Task: estimate the PET-OMAD-S (machine-learned potential) result for AlB2P3 (P3m1) (at 4 GPa).
Answer: cell volume per atom 13.7 Å^3/atom

Task: estimate the vdW-DF3-opt2 result for PbRhMnTi (F-43m, #216).
Answer: cell volume per atom 15.3 Å^3/atom

Q: What does DFT (r2SCAN) give for La<sub>3</sub>KCs<sub>2</sub>Te<sub>6</sub> (C2/m, #12) (keeping the Cs<sub>2</sub>KAc<sub>3</sub>Te<sub>6</sub> lattice)?
A: The average nearest-neighbor distance ⟨d<sub>NN</sub>⟩ is 3.437 angstrom and the ⟨d⟩ from the La site to its 6 NNs is 3.307 angstrom.

Task: estimate the DFT (r2SCAN) result for SnGeSi<sub>4</sub> (P3m1, #156) (external pressure of 2 GPa).
Answer: cell volume per atom 22.2 Å^3/atom

Task: estimate the hybrid DFT (HSE06) result for GaInZnS<sub>4</sub> (I-4, #82) (keeping the ZnInGaSe<sub>4</sub> lattice).
Answer: calculated minimum direct band gap 2.378 eV

Task: estimate the PET-OMAD-S (machine-learned potential) result for Zr<sub>4</sub>GeC<sub>2</sub>P (P-6m2, #187).
Answer: isotropic shear modulus μ (Hill approximation) 95.44 GPa, Hill Young's modulus E<sub>H</sub> 236.6 GPa, elastic stiffness c11 251.5 GPa, elastic stiffness c12 96.39 GPa, elastic stiffness c13 95.51 GPa and elastic stiffness c33 288.1 GPa

Task: estimate the DFT (PBEsol) result for Ba<sub>2</sub>SbBr (R-3m, #166).
Answer: elastic stiffness c13 16.81 GPa, elastic stiffness c33 24.65 GPa, elastic stiffness c44 16.92 GPa, polycrystalline Poisson's ratio ν (Hill average) 0.261, aggregate compressional wave velocity V<sub>P</sub> 2.872 km s⁻¹ and speed of sound (shear waves, polycrystal) 1.635 km s⁻¹

Q: What does PET-OMat-S (machine-learned potential) give for Sn<sub>4</sub>MgSe<sub>5</sub> (R-3m, #166) ((0001)-plane biaxial strain: +1%, cell clamped out of plane) (remark: without LO-TO splitting)?
A: The highest phonon wavenumber at q = 0 (without LO–TO splitting) is 222 cm-1.